First-principles data

rhombohedral Ge2MgO6Zn (space group R3, #146) / MACE-MPA-0+D3(BJ) (machine-learned potential) / c44 55.64 GPa / Poisson's ratio (Voigt–Reuss–Hill average) 0.300 / aggregate compressional wave velocity VP 7.100 km s⁻¹ / transverse wave speed cT in a polycrystalline solid 3.793 km s⁻¹ / θD from elastic constants 585.8 K
orthorhombic Ru-Ga compound Ru2Ga (space group Cmmm, #65) / DFT-PBEsol / electronic DOS in a window of about ±0.4 eV centered on the Fermi energy 1.002 states/eV per atom
WGe2 (space group I4/mmm) / DFT (LDA) / E_f -0.04 eV atom⁻¹
tetragonal Cr-Tl compound Cr2Tl (space group I4/mmm, #139), +1.5% strain along the [001] axis, no transverse cell relaxation / DFT (LDA) / electronic DOS in a window of about ±0.2 eV centered on the Fermi energy 0.936 states/eV per atom / average Fermi velocity 3.042 10⁵ m/s
orthorhombic AgSTeY (space group Pmm2, #25) / DFT (LDA) (remark: doubtful: the gap is so narrow that the bands may be crossed or inverted) / calculated smallest direct gap 0.432 eV
monoclinic Pd-Ni compound PdNi2 (space group C2/c, #15), biaxial ε∥ = +1.6%, (010) plane / DFT-PBEsol / cell volume per atom 12.2 A^3/atom
orthorhombic Ge2MoSi2W (space group Cmmm, #65), +2.25% [100]/[010] shear strain / DFT-PBE / electronic DOS in a window of about ±0.2 eV centered on the Fermi energy 0.168 states/eV per atom / strain-induced change in total energy 3.947 meV atom⁻¹ / shear stress 3.798 GPa
Ir4Cd (space group R-3m), -0.75% biaxial strain in the (0001) plane / DFT (r2SCAN) / unit cell dimension a 2.744 Å / cell length c 34.39 Å / crystallographic density Dx 19.58 g/cm^3 / mean nearest-neighbour distance 2.707 Å / shortest bond length from Cd to its first coordination sphere 2.744 Å / maximum distance from Cd to its first-shell neighbors 2.910 Å
TiNbMo4 (space group P2/m) / PET-OMAD-S (machine-learned potential) / lowest optical phonon frequency at Γ (imaginary shown as negative) 129.3 1/cm
hexagonal La-Zn-Tl compound LaZnTl (space group P63/mmc, #194) / DFT-PBE / cell volume per atom 26.8 A^3/atom
orthorhombic Sr-Eu-Al compound SrEuAl8 (space group Cmmm, #65) / DFT-PBE / E_f -0.26 eV atom⁻¹
rhombohedral W-Mo-Zn compound WMoZn12 (space group R-3m, #166), biaxial ε∥ = -4.5%, (0001) plane / DFT-PBE / net magnetization 0.00 Bohr magnetons per atom